DFT results

Q: What does r²SCAN give for the hafnium titanium boride Hf44TiB90 [Cmmm, No. 65]?
A: The atomic volume is 9.8 Å³/atom.

Q: What does r²SCAN give for the sodium palladium boride NaPd3B [Pm-3m, No. 221]?
A: The bulk modulus K is 130 GPa.